| compound | space group | system | functional | remark | result |
|---|---|---|---|---|---|
| tetragonal RbF2 | I4/mmm | chlorine replacing fluorine (Cl_F), 1 in 16 | DFT (r2SCAN) | - | substitution energy E_sub 0.0 eV |
| orthorhombic MnSr3N3 | Cmcm | platinum replacing manganese (Pt_Mn), 1 in 4 | r2SCAN+rVV10 | - | total magnetization of the cell 1 Bohr magnetons; maximum site-projected spin moment 1.338 Bohr magnetons |
| trigonal CuLiNaF6 | P312 | - | DFT-PBEsol | - | magnetization M 0.1 μB/atom |
| Au3SbBi2 | - | thin film exposing the (100) face, about 14 Å thick ({11-20} on the underlying hexagonal axes), with Pb for the outermost Bi | DFT-PBEsol | - | average nearest-neighbour interatomic distance 2.835 Å; separation of the outermost nuclei along the surface normal 11.32 Å; distance from a substituted site to the nearest host atom in the film 2.958 Å |
| monoclinic AlAu3Pd | C2/m | neutral palladium vacancy (V_Pd), 30-atom cell, from the pure elements | hybrid DFT (HSE06) | doubtful: it includes the strain energy of another functional's geometry | E_form 1.7 eV |
| orthorhombic Sn4As3S | Cmmm | neutral boron in an interstitial position (B_i), 32-atom cell, from the pure elements | AM05 | doubtful: it includes the strain energy of another functional's geometry | E_form 1.5 eV |
| monoclinic Al8Cu2Co | C2/m | - | DFT-PBEsol | - | ΔEf -0.2 eV per atom |
| hexagonal CuPt3Y2 | P63/mmc | tantalum replacing yttrium (Ta_Y), 1 in 12 | DFT (r2SCAN) | - | substitution energy E_sub 2.8 eV |
| orthorhombic PdRb2N2O4Cl2(001) surface | Cmce | 11.6 Å film | r2SCAN+SOC | - | calculated lowest direct bandgap 2.374 eV |
| hexagonal SnTiZr | P-62m | - | DFT (LDA) | doubtful: it includes the strain energy of another functional's geometry | ΔEf -0.5 eV per atom |
| monoclinic RuMoTa4C2N4 | Cm | - | hybrid DFT (HSE06) | - | density of electronic states g(E) within roughly 0.4 eV on either side of the Fermi level 0.262 states/eV per atom |
| monoclinic TiHf2Mg3N6(100) surface | C2/m | 6.6 Å film | hybrid DFT (HSE06) | - | calculated Eg 1.9 eV |
| Ni2V2O7 | C2/c | - | DFT-PBEsol | not the ground state | compression modulus 98 GPa |
| orthorhombic BiIn2Te(010) surface | Cmcm | 8.9 Å film | SG4 | - | work function φ 4.5 eV |
| LiZn2GaO4 | I-42m | neutral Zn vacancy, 32-atom cell | hybrid DFT (HSE06) | - | calculated widest gap in the density of states around EF 1.931 eV; calculated electronic gap between occupied and empty levels 1.353 eV; total magnetization of the cell 2 Bohr magnetons; maximum site-projected spin moment 0.453 Bohr magnetons |
| monoclinic ordered Mg0.4Cd0.6S0.2Te0.8(010) surface | Cm | 9.0 Å film | HISS+SOC | - | electron affinity (EA) 3.4 eV |
| tetragonal SnNbHf | I4/mmm | - | DFT-PBEsol | - | lowest zone-centre optic mode frequency (negative when imaginary) 66.91 cm⁻¹ |
| titanium dioxide-II | Pbcn | lanthanum replacing titanium (La_Ti), 1 in 8 | DFT-PBEsol | - | total magnetization of the cell 1 Bohr magnetons; maximum site-projected spin moment 0.188 Bohr magnetons |
| rhombohedral ordered CdS0.6Te0.4(11-20) surface | R3m | 4.3 Å film | HISS | - | calculated lowest direct bandgap 3.234 eV |
| ringwoodite (magnesium orthosilicate) | - | platinum replacing magnesium (Pt_Mg), 1 in 16 | PBEsol+U | - | total magnetization of the cell 1.999 Bohr magnetons; maximum site-projected spin moment 1.252 Bohr magnetons |
| delafossite silver indium oxide | - | iron replacing indium (Fe_In), 1 in 7 | TASK | - | total magnetization of the cell 5 Bohr magnetons; maximum site-projected spin moment 4.190 Bohr magnetons |
| rhombohedral In2Pd4LaMg(11-20) surface | R-3m | 6.8 Å film | DFT-PBEsol | doubtful | density of electronic states g(E) within roughly 0.2 eV on either side of the Fermi level 0.570 states/eV per atom |
| rhombohedral Zn2CdS2Se(11-20) surface | R3m | 7.9 Å film | MVS | - | calculated Eg 3.0 eV |
| monoclinic InAl2Cu4BS8 | C2 | - | PET-OMAD-S (machine-learned potential) | - | mean atomic volume 18 A^3/atom |